Simulation summary

transition-state theory on r²SCAN+rVV10 run on a-SiO2 slab with 4.1 surface OH per nm², HfCl4 adsorbed on a full inhibitor layer of trimethoxy(propyl)silane (bound by Si(nPr)(OMe)3 + H* → SiC5H13O2* + CH4O; 2.8 per nm²), 1.45 nm² cell (remark: not checked against measurements; one patch of a glass that a learned potential made; the slab has a lower form; with estimated vibrations) finished: molecular desorption activation energy from the local Arrhenius slope at 250 °C = 0.96 eV, log10 A (s⁻¹), molecular desorption, 250 °C = 19.0, log10 of the molecular desorption rate constant in s⁻¹ at 150 °C = 7.6, log10 of the molecular desorption rate constant in s⁻¹ at 250 °C = 9.8, log10 of the molecular desorption rate constant in s⁻¹ at 350 °C = 11.3
transition-state theory on HSE06-D3(BJ)//r²SCAN+rVV10 run on a-Al2O3 slab with 7.2 surface OH per nm², MoO2Cl2 adsorbed on a full inhibitor layer of 1,3-diisopropylimidazol-2-ylidene (bound by IiPr → IiPr*; 0.9 per nm²), 1.11 nm² cell (remark: not checked against measurements; one patch of a glass that a learned potential made; the slab has a lower form; with estimated vibrations) finished: molecular desorption activation energy from the local Arrhenius slope at 400 °C = 1.86 eV, log10 of the molecular desorption rate constant in s⁻¹ at 250 °C = -0.5, log10 of the molecular desorption rate constant in s⁻¹ at 400 °C = 3.5, log10 of the molecular desorption rate constant in s⁻¹ at 550 °C = 6.0
transition-state theory on r²SCAN+rVV10 run on amorphous Si3N4 with surface densities of 4.3 NH2 and 4.3 NH per nm², RuO4 adsorbed on a full inhibitor layer of benzenethiol (bound by PhSH + NH2* → C6H5S* + NH3; 3.4 per nm²), 1.16 nm² cell (remark: not checked against measurements; one patch of a glass that a learned potential made; the slab has a lower form; with estimated vibrations) finished: molecular desorption activation energy from the local Arrhenius slope at 250 °C = 0.26 eV, log10 A (s⁻¹), molecular desorption, 250 °C = 15.4, log10 of the molecular desorption rate constant in s⁻¹ at 150 °C = 12.3, log10 of the molecular desorption rate constant in s⁻¹ at 250 °C = 12.9
transition-state theory on ωB97M-V//r²SCAN+rVV10 run on hydroxylated hexagonal La2O3(0001) (10.0 OH/nm²), butanethiol adsorbed, 1.20 nm² cell (remark: not checked against measurements; includes a rearrangement of the surface; the slab has a lower form; the surface has many forms, and lower ones may exist) finished: molecular desorption activation energy from the local Arrhenius slope at 250 °C = 0.66 eV, log10 of the molecular desorption rate constant in s⁻¹ at 150 °C = 9.7, log10 of the molecular desorption rate constant in s⁻¹ at 250 °C = 11.2, log10 of the molecular desorption rate constant in s⁻¹ at 350 °C = 12.2, log10 of the molecular desorption rate constant in s⁻¹ at 450 °C = 12.9
transition-state theory on optB88-vdW//r²SCAN+rVV10 run on bare Ru(0001), RuO4 adsorbed on a full inhibitor layer of isopropanol (bound by iPrOH → C3H7O* + ½ H2; 3.8 per nm²), less one molecule per cell,, 1.57 nm² cell (remark: not checked against measurements; with estimated vibrations) finished: molecular desorption activation energy from the local Arrhenius slope at 250 °C = 4.23 eV, log10 of the molecular desorption rate constant in s⁻¹ at 150 °C = -32.7, log10 of the molecular desorption rate constant in s⁻¹ at 250 °C = -23.1, log10 of the molecular desorption rate constant in s⁻¹ at 350 °C = -16.5
transition-state theory on rev-vdW-DF2//r²SCAN+rVV10 run on pristine (100) surface of TiN, bis(cyclopentadienyl)ruthenium adsorbed on a full inhibitor layer of aniline (bound by aniline → C6H6N* + ½ H2; 4.5 per nm²), less one molecule per cell,, 1.78 nm² cell (remark: not checked against measurements; with estimated vibrations) finished: molecular desorption activation energy from the local Arrhenius slope at 250 °C = 1.03 eV, log10 of the molecular desorption rate constant in s⁻¹ at 150 °C = 4.0, log10 of the molecular desorption rate constant in s⁻¹ at 250 °C = 6.4, log10 of the molecular desorption rate constant in s⁻¹ at 350 °C = 8.0
transition-state theory on r²SCAN+rVV10 run on pristine W(110), HfCl4 adsorbed on a full inhibitor layer of benzotriazole (bound by benzotriazole → C6H5N3*; 2.0 per nm²), 1.48 nm² cell (remark: not checked against measurements; with estimated vibrations) finished: molecular desorption activation energy from the local Arrhenius slope at 250 °C = 1.37 eV, log10 A (s⁻¹), molecular desorption, 250 °C = 18.3, log10 of the molecular desorption rate constant in s⁻¹ at 150 °C = 2.0, log10 of the molecular desorption rate constant in s⁻¹ at 250 °C = 5.1, log10 of the molecular desorption rate constant in s⁻¹ at 350 °C = 7.2
transition-state theory on rev-vdW-DF2//r²SCAN+rVV10 run on pristine Cu(111), tetrakis(dimethylamido)hafnium adsorbed on a full inhibitor layer of iodoethane (bound by EtI → C2H5* + I*; 2.7 per nm²), less one molecule per cell,, 1.48 nm² cell (remark: not checked against measurements; with estimated vibrations) finished: molecular desorption activation energy from the local Arrhenius slope at 250 °C = 0.80 eV, log10 of the molecular desorption rate constant in s⁻¹ at 150 °C = 9.6, log10 of the molecular desorption rate constant in s⁻¹ at 250 °C = 11.4, log10 of the molecular desorption rate constant in s⁻¹ at 350 °C = 12.6
transition-state theory on r²SCAN+rVV10 run on Cu2O(100) with 5.6 bridging OH per nm² (a model of copper's native oxide), tricarbonyl(trimethylenemethane)ruthenium adsorbed on a full inhibitor layer of acetylacetone (enol) (bound by Hacac + OH* → C5H7O2* + H2O; 2.8 per nm²), less one molecule per cell,, 1.43 nm² cell (remark: not checked against measurements; with estimated vibrations) finished: molecular desorption activation energy from the local Arrhenius slope at 250 °C = 0.53 eV, log10 A (s⁻¹), molecular desorption, 250 °C = 17.6, log10 of the molecular desorption rate constant in s⁻¹ at 150 °C = 11.2, log10 of the molecular desorption rate constant in s⁻¹ at 250 °C = 12.5
transition-state theory on r²SCAN+rVV10 run on a-HfO2 slab with 6.7 surface OH per nm², dichlorobis(cyclopentadienyl)hafnium adsorbed on a full inhibitor layer of acetylacetone (enol) (bound by Hacac + OH* → C5H7O2* + H2O; 3.3 per nm²), 1.19 nm² cell (remark: not checked against measurements; one patch of a glass that a learned potential made; with estimated vibrations) finished: molecular desorption activation energy from the local Arrhenius slope at 250 °C = 0.57 eV, log10 A (s⁻¹), molecular desorption, 250 °C = 17.6, log10 of the molecular desorption rate constant in s⁻¹ at 150 °C = 10.8, log10 of the molecular desorption rate constant in s⁻¹ at 250 °C = 12.1, log10 of the molecular desorption rate constant in s⁻¹ at 350 °C = 13.0
transition-state theory on r²SCAN+rVV10 run on p(2×2) asymmetric-dimer structure of clean Si(100), PH3 adsorbed, 1.18 nm² cell finished: molecular desorption activation energy from the local Arrhenius slope at 250 °C = 1.16 eV, log10 A (s⁻¹), molecular desorption, 250 °C = 15.6, log10 of the molecular desorption rate constant in s⁻¹ at 150 °C = 1.8, log10 of the molecular desorption rate constant in s⁻¹ at 250 °C = 4.4, log10 of the molecular desorption rate constant in s⁻¹ at 350 °C = 6.2, log10 of the molecular desorption rate constant in s⁻¹ at 450 °C = 7.5
transition-state theory on r²SCAN+rVV10 run on pristine Rh(111), aniline adsorbed, 0.99 nm² cell (remark: r2SCAN+rVV10's magnetism here may be an artefact) finished: molecular desorption activation energy from the local Arrhenius slope at 250 °C = 3.23 eV, log10 A (s⁻¹), molecular desorption, 250 °C = 19.8, log10 of the molecular desorption rate constant in s⁻¹ at 150 °C = -18.6, log10 of the molecular desorption rate constant in s⁻¹ at 250 °C = -11.2, log10 of the molecular desorption rate constant in s⁻¹ at 350 °C = -6.3, log10 of the molecular desorption rate constant in s⁻¹ at 450 °C = -2.7